## Au₂BaSnSr (Cm)
PET-MAD-S 1.6 (machine-learned potential) results
formation energy per atom: -0.80 eV/atom

## AgNiY (Pmma)
TM results
formation energy per atom: -0.21 eV/atom

## Se₈Sn₂TaV (P1̄)
SCAN+rVV10 results
remark: doubtful: it includes the strain energy of another functional's geometry
formation energy per atom: -0.55 eV/atom

## Ga₂TiZn (P4/mmm)
TM results
formation energy per atom: -0.48 eV/atom

## NiSbV (P6₃/mmc)
HSE results
remark: doubtful: it includes the strain energy of another functional's geometry
formation energy per atom: -0.32 eV/atom

## Co₃Cu₃Fe₂ (P4̄m2)
GGA-PBEsol results
formation energy per atom: 0.11 eV/atom

## C18H19I2FeN6O3S2 (Cc)
r2SCAN+rVV10 results
remark: doubtful: the run may have ended in a false, metastable or unconverged electronic or spin state
formation energy per atom: -0.17 eV/atom

## Cu₂S₅Y₂Zn (Cm)
r²SCAN results
remark: doubtful: it includes the strain energy of another functional's geometry
formation energy per atom: -1.29 eV/atom

## FePt₇Si₂ (I4/mmm)
GGA-PBEsol results
formation energy per atom: -0.51 eV/atom

## Ti6CoAu (I4/mmm)
SevenNet-l3i5 (machine-learned potential) results
remark: doubtful: it relaxed to a cell whose proportions differ from the given one's by over 8%
formation energy per atom: -0.23 eV/atom

## MnNi₂ (P3̄m1)
DFT-LDA results
remark: not the ground state
formation energy per atom: 0.13 eV/atom

## BiO₄Ta (C2/m)
MS0 results
remark: doubtful: it includes the strain energy of another functional's geometry
formation energy per atom: -1.94 eV/atom

## Ag₂GeMgTe₄ (I4̄2m)
r²SCAN results
formation energy per atom: -0.32 eV/atom

## Ag₃Ta₅ (C2/m)
r²SCAN results
formation energy per atom: 0.43 eV/atom

## C16Cl8N2 (P-1)
r2SCAN+rVV10 results
remark: doubtful: it includes the strain energy of another functional's geometry
formation energy per atom: 0.07 eV/atom

## HfO₁₄Si₃Y₄ (R3̄m)
SevenNet-0+D3(BJ) (machine-learned potential) results
formation energy per atom: -3.31 eV/atom

## Hf₄N₄Nb (I4/m)
r²SCAN results
remark: doubtful: two programs disagree under PBEsol
formation energy per atom: -1.66 eV/atom

## GeMg₂Te₄ (I4̄2m)
GGA-PBEsol results
formation energy per atom: -0.41 eV/atom

## Hf3TiBi2As2 (P-3m1), P-3m1 order with 50% unlike pairs
vdW-DF-cx results
remark: doubtful: it includes the strain energy of another functional's geometry
formation energy per atom: -0.65 eV/atom

## Bi₃Fr₈Pd₄Sb (Imm2)
GGA-PBEsol results
formation energy per atom: -0.21 eV/atom

## AsMo (Cmcm)
GGA-PBEsol results
formation energy per atom: -0.21 eV/atom

## P₈Si₃Sn₃ (Pm)
HSE results
remark: doubtful: it includes the strain energy of another functional's geometry
formation energy per atom: 0.13 eV/atom

## C₄H₄I₂ZnN₂ (Imma)
optB88-vdW results
remark: doubtful: it includes the strain energy of another functional's geometry
formation energy per atom: -0.18 eV/atom

## Bi₄S₂Se (R3̄m)
r2SCAN+SOC results
remark: doubtful: it includes the strain energy of another functional's geometry
formation energy per atom: -0.21 eV/atom